{"compound": "Pd2ZrMg", "space_group": "Fm-3m, cubic", "method": "HSE03", "bulk modulus [GPa]": 128}
{"compound": "AuSbO2", "space_group": "R-3m, rhombohedral", "method": "MACE-MPA-0 (machine-learned potential)", "bulk modulus [GPa]": 73}
{"compound": "hexagonal SnPt", "method": "PET-OMat-S (machine-learned potential)", "bulk modulus [GPa]": 121}
{"compound": "ilmenite-type ZnTiO3", "space_group": "R-3", "method": "GGA-PBEsol", "bulk modulus [GPa]": 191}
{"compound": "BaTiP2", "space_group": "Cmcm", "method": "MACE-MPA-0+D3(BJ) (machine-learned potential)", "bulk modulus [GPa]": 57}
{"compound": "NiMoNb2", "space_group": "P4/mmm, tetragonal", "method": "GGA-PBEsol", "bulk modulus [GPa]": 216}
{"compound": "MgPb3Sn2Te6", "space_group": "P3m1", "method": "GGA-PBEsol", "bulk modulus [GPa]": 47}
{"compound": "YGeSi", "space_group": "Cmcm, orthorhombic", "method": "HSE", "bulk modulus [GPa]": 82}
{"compound": "BiYS", "space_group": "P4/nmm, tetragonal", "method": "GGA-PBEsol", "bulk modulus [GPa]": 72}
{"compound": "Au2PSe", "space_group": "R-3m, rhombohedral", "method": "PET-MAD-S 1.6 (machine-learned potential)", "bulk modulus [GPa]": 114}
{"compound": "In3Ir4Fe", "space_group": "P4/mmm, tetragonal", "method": "HSE", "bulk modulus [GPa]": 212}
{"compound": "Ir5Fe2Si", "space_group": "Pbam, orthorhombic", "method": "GGA-PBEsol", "remark": "not the ground state", "bulk modulus [GPa]": 256}
{"compound": "PbAu2Gd", "space_group": "Fm-3m, cubic", "method": "r²SCAN", "bulk modulus [GPa]": 88}
{"compound": "Ag4InSn2Sb", "space_group": "Pmm2", "method": "GGA-PBEsol", "bulk modulus [GPa]": 72}
{"compound": "SiNi3Ge2", "space_group": "P3m1", "method": "PET-OMat-S (machine-learned potential)", "bulk modulus [GPa]": 113}
{"compound": "IrGeTe4", "space_group": "P2/m, monoclinic", "system": "keeping the IrSnTe4 lattice", "method": "rVV10", "bulk modulus [GPa]": 37}